Calculated properties

PBEsol ΔSCF on r2SCAN+rVV10 geometries run on bare rutile TiO2(110), surface O atom (bonded to 2 Ti, and to Zn of the adsorbate; level with the adsorbate-free surface's top heavy atom; one of 2 alike) beside the adsorbed product of the step ZnEt2 → ZnEt* + Et*, coverage 0.87 per nm² (remark: its lab check passed, but had no case like this; the product may have lower forms) finished: O 1s binding energy (referenced to the vacuum level of the adsorbate-free surface, calibrated to one measured line) = 535.69 eV, O 1s chemical shift referenced to the substrate's own O 1s line = -0.42 eV
PBEsol ΔSCF on r2SCAN+rVV10 geometries run on ZrO2(-111) (monoclinic, clean surface), surface O atom (bonded to 2 Zr, and to Zn of the adsorbate; 0.1 Å above the adsorbate-free surface's top heavy atom; one of 2 alike) beside the adsorbed product of the step ZnEt* → Zn* + Et* (earlier: ZnEt2 dissociates at its bond to Et), θ = 0.75 nm⁻² (remark: its lab check passed, but had no case like this; the product may have lower forms) finished: O 1s binding energy (referenced to the vacuum level of the adsorbate-free surface, calibrated to one measured line) = 535.21 eV, O 1s chemical shift referenced to the substrate's own O 1s line = -0.13 eV
HSE06 ΔSCF on r2SCAN+rVV10 geometries run on hydroxylated monoclinic HfO2(-111), with 2.3 terminal OH and 2.3 bridging OH per nm², O atom (in C5CrO5; bonded to C; O-C 1.14 Å; one of 2 alike) of the adsorbed product of the step Cr(CO)6 → Cr(CO)5* + CO, coverage 0.76 per nm² (remark: its lab check passed, but had no case like this; the product may have lower forms; less sure, as electrons probably drifted into a level that the hole pulls down) finished: O 1s binding energy (referenced to the vacuum level of the adsorbate-free surface, calibrated to one measured line) = 538.95 eV, O 1s chemical shift referenced to the substrate's own O 1s line = 3.75 eV
LAK ΔSCF on r2SCAN geometries run on (010)-oriented monoclinic HfO2 between (110)-oriented tungsten electrodes with an additional 5.6 oxygen atoms per square nanometre, O atom (bonded to 1 W at 1.99 Å and 2 Hf at 2.09 to 2.14 Å; 2.2 Å from the defect's centre; 2.1 Å into the monoclinic HfO2(010) from the electrode's outer plane) at an O vacancy (1.8 Å into the monoclinic HfO2(010) from the electrode's outer plane) in a stack (remark: atoms' shifts narrowly missed their lab check; one small model of the interface; the oxide's binding energies are probably too high) finished: O 1s core-electron binding energy (CEBE) from the Fermi level, with one-line calibration to experiment = 530.25 eV
r2SCAN ΔSCF on r2SCAN+rVV10 geometries run on amorphous SiO2 with 2.1 OSiMe3 and 2.1 OH per nm², O atom (in C2HF3O2; bonded to C, and to Si of the surface) of reacted CF3COOH (turned into C3H4F3O2 (with CH3 from the slab, on Si)), coverage 0.69 per nm² (remark: its lab check passed, but had no case like this; one small patch, and a learned potential made the glass; the surface is metastable, as it has a lower form; other products may be lower) finished: O 1s binding energy (referenced to the vacuum level of the adsorbate-free surface, calibrated to one measured line) = 537.09 eV, O 1s chemical shift referenced to the substrate's own O 1s line = -0.49 eV, O 1s initial-state shift vs. the substrate line = -0.58 eV, final-state term of ΔE_B(O 1s) relative to the substrate peak = 0.09 eV
HSE06 ΔSCF on r2SCAN+rVV10 geometries run on hydroxylated (010) face of beta-Ga2O3 bearing 5.8 terminal and 5.8 bridging OH groups per square nanometer, surface O atom (bonded to Ga, and to Hf of the adsorbate; 0.1 Å below the adsorbate-free surface's top heavy atom) beside reacted HfCp(NMe2)3 (turned into C11H25HfN3 (with H2 from the slab, on O)), θ = 0.73 nm⁻² (remark: its lab check passed, but had no case like this; other products may be lower) finished: O 1s binding energy (referenced to the vacuum level of the adsorbate-free surface, calibrated to one measured line) = 535.04 eV, O 1s chemical shift referenced to the substrate's own O 1s line = -0.72 eV
PBEsol ΔSCF on r2SCAN+rVV10 geometries run on bare Al(111), O atom (bonded to 3 Al of the surface) of reacted N2O (split into N2 (with no bond to the surface) and O (on Al)), coverage 0.91 per nm² (remark: its lab check passed, but had no case like this; other products may be lower) finished: E_B(O 1s) (E_F = 0, calibrated to one experimental line) = 531.05 eV
PBEsol ΔSCF on r2SCAN+rVV10 geometries run on AlN(0001) surface with 3/4 of the topmost Al atoms terminated by OH and the remaining 1/4 by H2O, surface O atom (bonded to H and Al, and to Mo of the adsorbate; donating an H bond to O; 0.1 Å above the adsorbate-free surface's top heavy atom) beside intact adsorbed MoO2Cl2, θ = 1.00 nm⁻² (remark: its lab check passed, but had no case like this; the slab has an unscreened polarization field; the surface is metastable, as it has a lower form; the slab's own field lowers the top's lines by roughly 0.55 eV against the substrate's) finished: O 1s binding energy (referenced to the vacuum level of the adsorbate-free surface, calibrated to one measured line) = 536.38 eV
HSE06 ΔSCF on r2SCAN+rVV10 geometries run on bare bixbyite Y2O3(111), surface O atom (bonded to H and 3 Y; 0.2 Å above the adsorbate-free surface's top heavy atom) beside reacted HCOOH (split into CHO2 (on Y) and H (on O)), coverage 0.52 per nm² (remark: its lab check passed, but had no case like this; other products may be lower) finished: O 1s binding energy (referenced to the vacuum level of the adsorbate-free surface, calibrated to one measured line) = 536.50 eV, O 1s chemical shift referenced to the substrate's own O 1s line = 2.75 eV
LAK ΔSCF on r2SCAN geometries run on amorphous HfO2 sandwiched between TiN(111) electrodes with 5.2 additional O atoms/nm², O atom (bonded to 2 Hf at 2.19 to 2.29 Å and 3 Ti at 2.21 to 2.38 Å; 1.4 Å outside the electrode's outer plane) in a stack (remark: atoms' shifts narrowly missed their lab check; one small model of the interface; the stack has a lower, rebuilt form; the oxide's binding energies are probably too high) finished: O 1s core-electron binding energy (CEBE) from the Fermi level, with one-line calibration to experiment = 531.69 eV
r2SCAN ΔSCF on r2SCAN+rVV10 geometries run on bare amorphous Al2O3, O atom (bonded to H and C, and to Al of the surface) of intact adsorbed MeOH, coverage 0.90 per nm² (remark: one small patch, and a learned potential made the glass; at best metastable, as a reacted form is lower) finished: O 1s binding energy (referenced to the vacuum level of the adsorbate-free surface, calibrated to one measured line) = 541.04 eV, O 1s chemical shift referenced to the substrate's own O 1s line = 4.17 eV, O 1s initial-state shift vs. the substrate line = 3.28 eV, final-state term of ΔE_B(O 1s) relative to the substrate peak = 0.89 eV
r2SCAN ΔSCF on r2SCAN+rVV10 geometries run on clean (100) facet of the cubic polymorph of TaN (distorted structure), O atom (bonded to C and Al, and to Ta of the surface) of intact adsorbed AlMe2(OiPr), θ = 0.65 nm⁻² (remark: its lab check passed, but had no case like this; the thin slab distorts; the surface is metastable, as it has a lower form; the slab is probably too thin, so it may be 0.4 eV off) finished: E_B(O 1s) (E_F = 0, calibrated to one experimental line) = 532.76 eV
PBEsol ΔSCF on r2SCAN+rVV10 geometries run on pristine Rh(111), O atom (bonded to C; O-C 1.18 Å; one of 4 alike) of intact adsorbed dicobalt hexacarbonyl tert-butylacetylene, θ = 1.01 nm⁻² (remark: its lab check passed, but had no case like this; partly dissociated, with a bond stretched by over 18%; at best metastable, as a reacted form is lower) finished: E_B(O 1s) (E_F = 0, calibrated to one experimental line) = 530.99 eV
r2SCAN ΔSCF on r2SCAN+rVV10 geometries run on amorphous InGaZnO4 with 6.9 OH per nm², surface O atom (bonded to H and In, and to Ga of the adsorbate; donating an H bond to O; 0.3 Å above the adsorbate-free surface's top heavy atom) beside the adsorbed product of the step O-GaEt2* + H2O → O-GaEt(OH)* + C2H6 (earlier: GaEt3 binds at O-H and loses Et as C2H6), coverage 0.86 per nm² (remark: its lab check passed, but had no case like this; one small patch, and a learned potential made the glass; the surface is metastable, as it has a lower form; the product may have lower forms) finished: O 1s binding energy (referenced to the vacuum level of the adsorbate-free surface, calibrated to one measured line) = 536.14 eV, O 1s chemical shift referenced to the substrate's own O 1s line = 1.60 eV, O 1s initial-state shift vs. the substrate line = 0.47 eV, final-state term of ΔE_B(O 1s) relative to the substrate peak = 1.13 eV
RPBE ΔSCF on r2SCAN+rVV10 geometries run on half-monolayer (2×1) phase of O in triply coordinated sites on W(110), O atom (in O2Ru; bonded to Ru, and to 2 W of the surface) of reacted RuO4 (split into O2Ru (on W) and 2 × O (on W)), θ = 0.88 nm⁻² (remark: its lab check passed, but had no case like this; other products may be lower) finished: E_B(O 1s) (E_F = 0, calibrated to one experimental line) = 530.12 eV
PBEsol ΔSCF on r2SCAN+rVV10 geometries run on hydroxylated wurtzite ZnO(0001), with 5.6 bridging OH per nm², surface O atom (bonded to H and 2 Zn; 0.1 Å above the adsorbate-free surface's top heavy atom) beside the adsorbed product of the step OH* + AcOH → OAc* + H2O, coverage 0.92 per nm² (remark: the slab has an unscreened polarization field; the slab's own field lowers the top's lines by roughly 0.2 eV against the substrate's; the product may have lower forms) finished: O 1s binding energy (referenced to the vacuum level of the adsorbate-free surface, calibrated to one measured line) = 534.40 eV, O 1s chemical shift referenced to the substrate's own O 1s line = 0.87 eV
r2SCAN ΔSCF on HSE06 geometries run on HfO2/SiO2 on strained Si0.5Ge0.5(001) with the in-plane lattice constant of Si, mean line of the regular O atoms inside the amorphous SiO2 on the channel's upper face in a stack (remark: one small model of the interface; the alloy is an ordered stand-in) finished: O 1s core-level energy below the Si0.5Ge0.5 valence band maximum, with one-point calibration to experiment = 532.81 eV
r2SCAN ΔSCF on r2SCAN+rVV10 geometries run on clean NiSi(010) slab (Miller indices referred to the Pnma cell with b shortest), O atom (bonded to C and Ti, and to Si of the surface; one of 3 alike) of intact adsorbed Ti(OMe)4, θ = 0.89 nm⁻² (remark: its lab check passed, but had no case like this; the thin slab distorts; the surface is metastable, as it has a lower form; partly dissociated, with a bond stretched by over 18%) finished: E_B(O 1s) (E_F = 0, calibrated to one experimental line) = 532.78 eV
PBEsol ΔSCF on r2SCAN+rVV10 geometries run on clean InP(110), O atom (bonded to P and In of the surface) of reacted RuO4 (split into O3Ru (on In and P) and O (on In and P)), θ = 0.68 nm⁻² (remark: its lab check passed, but had no case like this; other products may be lower) finished: O 1s binding energy (referenced to the vacuum level of the adsorbate-free surface, calibrated to one measured line) = 536.27 eV
PBEsol ΔSCF on r2SCAN+rVV10 geometries run on pristine Co(0001), O atom (bonded to C, and to Co of the surface; one of 2 alike) of intact adsorbed CoCp(CO)2, θ = 1.19 nm⁻² (remark: its lab check passed, but had no case like this) finished: E_B(O 1s) (E_F = 0, calibrated to one experimental line) = 530.92 eV
RPBE ΔSCF on r2SCAN+rVV10 geometries run on pristine Cu(111), O atom (bonded to C and Al, and to Cu of the surface; one of 2 alike) of intact adsorbed Al(OMe)3, θ = 1.14 nm⁻² (remark: its lab check passed, but had no case like this) finished: E_B(O 1s) (E_F = 0, calibrated to one experimental line) = 531.11 eV
LAK ΔSCF on r2SCAN geometries run on monoclinic HfO2(001) slab confined between the (001) faces of two TaN electrodes, added O atom (bonded to 4 Ta at 2.02 to 2.12 Å; 3.4 Å into the electrode from the electrode's outer plane) at interstitial O (3.4 Å into the electrode from the electrode's outer plane) in a stack (remark: atoms' shifts narrowly missed their lab check; one small model of the interface; the stack has a lower, rebuilt form; includes a wider rearrangement of the stack) finished: O 1s core-electron binding energy (CEBE) from the Fermi level, with one-line calibration to experiment = 531.22 eV
HSE06 ΔSCF on r2SCAN+rVV10 geometries run on germanium (100) surface (2×1) whose dimers each carry one hydrogen atom and one OH group, with all the groups on the same side of the row, surface O atom (bonded to H, and to Zr of the adsorbate; donating an H bond to Cl; level with the adsorbate-free surface's top heavy atom) beside reacted ZrCl4 (split into Cl3HOZr (with OH from the slab, on O) and Cl (on Ge)), θ = 0.78 nm⁻² (remark: its lab check passed, but had no case like this; other products may be lower) finished: O 1s binding energy (referenced to the vacuum level of the adsorbate-free surface, calibrated to one measured line) = 535.99 eV
HSE06 ΔSCF on r2SCAN+rVV10 geometries run on clean β-Si3N4(0001) surface, O atom (in C3H7O; bonded to C, and to Si of the surface) of reacted iPrOH (split into C3H7O (on Si) and H (on N)), θ = 0.67 nm⁻² (remark: its lab check passed, but had no case like this; the surface is metastable, as it has a lower form; other products may be lower) finished: O 1s binding energy (referenced to the vacuum level of the adsorbate-free surface, calibrated to one measured line) = 536.91 eV
PBEsol ΔSCF on r2SCAN+rVV10 geometries run on (0001) face of hexagonal-phase La2O3 after hydroxylation, with OH at an areal density of 10.0 nm⁻², O atom (bonded to H and C; donating an H bond to O) of intact adsorbed acetic acid, θ = 0.83 nm⁻² (remark: its lab check passed, but had no case like this; one of several forms of this termination; the surface is metastable, as it has a lower form; at best metastable, as a reacted form is lower; a bond of the surface opens; a little less sure, as it converged slowly) finished: O 1s binding energy (referenced to the vacuum level of the adsorbate-free surface, calibrated to one measured line) = 535.63 eV
PBEsol ΔSCF on r2SCAN+rVV10 geometries run on clean Cu2O(111), O atom (in CH3O3S; bonded to S, and to Cu of the surface) of reacted MeSO3H (split into CH3O3S (on Cu) and H (on O)), θ = 0.81 nm⁻² (remark: its lab check passed, but had no case like this; another termination may be more stable; the surface is metastable, as it has a lower form; includes a rearrangement of the slab; other products may be lower) finished: O 1s binding energy (referenced to the vacuum level of the adsorbate-free surface, calibrated to one measured line) = 537.15 eV, O 1s chemical shift referenced to the substrate's own O 1s line = 1.14 eV
LAK ΔSCF on r2SCAN geometries run on (010)-oriented monoclinic HfO2 between (110)-oriented molybdenum electrodes with an additional 5.6 oxygen atoms per square nanometre, O atom (bonded to 1 Ti at 1.92 Å, 1 Mo at 2.01 Å and 1 Hf at 2.05 Å; bonded to the added Ti; 1.9 Å into the monoclinic HfO2(010) from the electrode's outer plane) at Ti on Hf's site (3.2 Å into the monoclinic HfO2(010) from the electrode's outer plane) in a stack (remark: atoms' shifts narrowly missed their lab check; one small model of the interface; the oxide's binding energies are probably too high) finished: O 1s core-electron binding energy (CEBE) from the Fermi level, with one-line calibration to experiment = 529.94 eV
r2SCAN ΔSCF on r2SCAN+rVV10 geometries run on amorphous Ta2O5 surface at a coverage of 4.7 OH per nm², surface O atom (bonded to 2 Ta, and to Zr of the adsorbate; 1.7 Å below the adsorbate-free surface's top heavy atom) beside the adsorbed product of the step O-Zr(NMe2)3* + H2O → O-Zr(NMe2)2(OH)* + HNMe2 (earlier: Zr(NMe2)4 binds at O-H and loses NMe2 as HNMe2), θ = 0.79 nm⁻² (remark: its lab check passed, but had no case like this; one small patch, and a learned potential made the glass; the surface is metastable, as it has a lower form; one NMe2 had taken a further hydrogen beforehand, which the equation doesn't show; the product may have lower forms) finished: O 1s binding energy (referenced to the vacuum level of the adsorbate-free surface, calibrated to one measured line) = 535.18 eV, O 1s chemical shift referenced to the substrate's own O 1s line = -0.06 eV, O 1s initial-state shift vs. the substrate line = -0.14 eV, final-state term of ΔE_B(O 1s) relative to the substrate peak = 0.08 eV
HSE06 ΔSCF on r2SCAN+rVV10 geometries run on bare bixbyite In2O3(111), O atom (in CHO2; bonded to C, and to In of the surface; one of 2 alike) of reacted HCOOH (split into CHO2 (on In) and H (on O)), coverage 0.56 per nm² (remark: other products may be lower) finished: O 1s binding energy (referenced to the vacuum level of the adsorbate-free surface, calibrated to one measured line) = 537.24 eV, O 1s chemical shift referenced to the substrate's own O 1s line = 2.34 eV
RPBE ΔSCF on r2SCAN+rVV10 geometries run on bare TiN(100), O atom (in C5O5W; bonded to C, and to Ti of the surface; one of 4 alike) of the adsorbed product of the step W(CO)6 → W(CO)5* + CO*, coverage 0.86 per nm² (remark: its lab check passed, but had no case like this; the program warned about the relaxation's electronic state; the product may have lower forms) finished: E_B(O 1s) (E_F = 0, calibrated to one experimental line) = 532.75 eV
HSE06 ΔSCF on r2SCAN+rVV10 geometries run on Si(100)-(2×1), with one OH and one H on each dimer, and every OH on the same side of the row, surface O atom (bonded to H and Si, and to Si of the adsorbate; donating an H bond to O; 0.1 Å below the adsorbate-free surface's top heavy atom) beside intact adsorbed SiH2, coverage 0.85 per nm² (remark: its lab check passed, but had no case like this; the surface is metastable, as it has a lower form; at best metastable, as a reacted form is lower) finished: O 1s binding energy (referenced to the vacuum level of the adsorbate-free surface, calibrated to one measured line) = 537.78 eV